[HSE06] AlRu3Ta2 [P4/mmm, tetragonal], (101) slab, 11.8 Å film: work function Φ = 3.58 eV
[r2SCAN+rVV10] NiCrCaAs2 [I-4m2, tetragonal], Cu replacing Cr (Cu_Cr), 1 in 5 (remark: doubtful): near-Fermi-level density of states (DOS, window half-width ≈ 0.4 eV) = 0.474 states/eV per atom, spin polarization near EF = 33.30 %, net μ_spin per cell = 6.649 μB, maximum atom-resolved spin moment = 2.604 μB
[BLYP] Pb2CsF5 [I4/mmm, tetragonal], neutral vacant F site (Va_F) (2-fold site), 32-atom cell: net μ_spin per cell = 1 μB, maximum atom-resolved spin moment = 0.370 μB
[r²SCAN] LaSb [P4/mmm], (110) surface, 14.6 Å film: specific surface energy = 0.71 J m-2
[r²SCAN] AlCrTa6C4 [P-6m2, hexagonal], neutral vacant Cr site (Va_Cr), 48-atom cell: average outward displacement of the defect's nearest neighbors = 0.042 angstrom, largest displacement of a host atom = 0.131 angstrom
[PBEsol] LiSbSe2 [I41/amd, tetragonal]: theoretical density = 5.315 g/cm3, average nearest-neighbour interatomic distance = 2.805 angstrom, lattice parameter a = 5.610 angstrom, unit-cell parameter c = 11.38 angstrom, average distance from Sb to its 6 nearest neighbors = 2.819 angstrom
[SCAN] MoTaTi4Zr2Ge4 [I4mm, tetragonal] (remark: doubtful: it includes the strain energy of another functional's geometry): formation energy referenced to the P4mm phases of ZrTi2TaGe2 and ZrTi2MoGe2 = 4.069 meV atom⁻¹
[HSE06] ZnMgSr [P4/nmm, tetragonal], (100) slab, 9.0 Å film: work function Φ = 2.84 eV
[MACE-MPA-0 (machine-learned potential)] FeCo4Pd3Pt3Cu [Pm]: enthalpy of formation = -0.06 eV atom⁻¹
[HSE06] BiSnIn3 [C2/m, monoclinic], (100) slab, 11.4 Å film (remark: doubtful: it includes the strain energy of another functional's geometry): specific surface energy = 0.30 J m-2
[r2SCAN+D3(BJ)] titanium(II) bromide (TiBr2) [C2/m, monoclinic], neutral vacant Br site (Va_Br) (site 2 of 2), 36-atom cell: average outward displacement of the defect's nearest neighbors = -0.053 angstrom, largest displacement of a host atom = 0.116 angstrom
[LDA] Au3Mn [I4/mmm, tetragonal] (remark: doubtful: it includes the strain energy of another functional's geometry): enthalpy of formation = 0.06 eV atom⁻¹